Computed values

Rb$_2$PbHgF$_6$ (Fm$\bar{3}$m, #225) by r²SCAN + SOC -> valence spin splitting 0.00 meV, valence spin splitting coefficient α 0.00 eV Å, conduction spin splitting 0.00 meV, conduction spin splitting coefficient α 0.00 eV Å
SrAg6As2 (P4/mmm) by r²SCAN -> elastic constant (C11) 107 GPa, elastic constant (C12) 41.4 GPa, elastic constant (C13) 66.0 GPa, elastic constant (C33) 104 GPa, elastic constant (C44) 23.0 GPa, elastic constant (C66) 24.4 GPa